First-principles data

Within DFT (r2SCAN), 1T-tin disulfide (carriers: electrons, per-atom: 0.1) is found to have a superconducting temperature with 0.1 electrons per atom in r2SCAN of 18.9 K, a superconducting temperature by anisotropic theory with 0.1 electrons per atom in r2SCAN of 19.2 K, an electron-phonon coupling λ with 0.1 electrons per atom in r2SCAN of 1.16 and a logarithmic mean energy of the phonons that couple with 0.1 electrons per atom in r2SCAN of 17.5 meV. Within DFT (r2SCAN), SrLi2SiTe4 (space group I-42m) (carriers: electrons, per-atom: 0.1) is found to have a superconducting temperature with 0.1 electrons per atom in r2SCAN of 10.8 K, a superconducting temperature by anisotropic theory with 0.1 electrons per atom in r2SCAN of 11.2 K, an electron-phonon coupling λ with 0.1 electrons per atom in r2SCAN of 1.74 and a logarithmic mean energy of the phonons that couple with 0.1 electrons per atom in r2SCAN of 6.4 meV.